Calculated properties

We ran MS1 on ScV<sub>2</sub> (I4/mmm, no. 139) (remark: doubtful: it includes the strain energy of another functional's geometry) and found that its E<sub>form</sub> is 0.14 eV per atom.